Calculated properties

formula & space group & method & result \\
\hline
In$_{2}$Ga & C2/m & r2SCAN & ρ × λ (worst axis) 8.59 ×10⁻¹⁶ Ω m² \\
MnFeB & Cmcm & r2SCAN & energy width ΔE of the hyperbolic window 0.00 eV; average interband ε₂ between 800 and 2500 nm 40 \\
Cu7Ag & C2/m & r2SCAN & free-carrier plasma frequency 8.46 eV; root-mean-square Fermi velocity 10.9 ×10⁵ m/s; ρ$_{0}$ × λ 7.67 ×10⁻¹⁶ Ω m²; minimum plasma frequency 8.04 eV; Drude plasma energy (maximum over directions) 8.75 eV; resistivity–mean free path product along the best axis 7.24 ×10⁻¹⁶ Ω m² \\
LiTlGa$_{2}$Cl$_{8}$ & R$\bar{3}$ & r²SCAN+rVV10 & shortest Ga–Cl distance 2.18 Å; shortest Li–Cl distance 2.58 Å; shortest Tl–Cl distance 3.54 Å \\
Pm$_{3}$AuO$_{6}$ & P$\bar{1}$ & r2SCAN & density of states effective mass for electrons 3.8 mₑ; effective density of states for electrons at room temperature 1.8e+20 cm⁻³; energy offset of the second conduction band from the first 2.75 eV; hole effective mass m$_{p}$* 2.0 mₑ; hole DOS effective mass 2.8 mₑ; hole effective density of states (Nv) at room temperature 1.2e+20 cm⁻³ \\
Cs$_{2}$Hf$_{2}$O$_{5}$ & C2/m & r2SCAN & electron effective mass m* 0.45 mₑ \\
Zr$_{4}$ZnAlC$_{2}$ & P$\bar{6}$m2 & r2SCAN & average QTAIM charge of Zr 1.59 e; average QTAIM charge of Zn -1.03 e; average QTAIM charge of Al -0.96 e; average QTAIM charge of C -2.19 e \\
K$_{3}$UV$_{2}$Se$_{6}$ & C2/m & r²SCAN+rVV10 & electron effective mass m* 5.50 mₑ \\
Ca$_{3}$HfZr$_{2}$As$_{6}$ & C2/m & r2SCAN & density of states at the Fermi level 0.12 per eV per atom \\
Tl$_{3}$Mn$_{2}$VF$_{9}$ & P$\bar{3}$m1 & r²SCAN+U & Θ$_{CW}$ -42 K \\
Ba$_{2}$GaF$_{8}$ & P$\bar{1}$ & r2SCAN & Ba 5p electron count per atom (filled states) 5.9; E$_{F}$-referenced center of mass of the occupied Ba 5p partial DOS -8.58 eV; Ga 4s electron count per atom (filled states) 0.4; E$_{F}$-referenced center of mass of the occupied Ga 4s partial DOS -4.82 eV; Ga 4p electron count per atom (filled states) 0.5; E$_{F}$-referenced center of mass of the occupied Ga 4p partial DOS -2.99 eV \\
Hf$_{2}$NiIr$_{3}$Si$_{4}$ & P$\bar{4}$m2 & r2SCAN & unsigned quadrupole coupling constant (QCC) of Ni 9.43 MHz; position of the highest-frequency peak in the nickel NQR spectrum 4.71 MHz \\